Zr3GeO8 [I-42m] (at 600 K) was studied in r2SCAN meta-GGA, where its cubic anharmonic force as a percentage of the harmonic force at classical thermal displacements equals 18, its four-phonon share of heat-carrying phonon scattering in per cent equals 15 and its percent of lattice heat conduction due to interband phonon tunneling equals 29.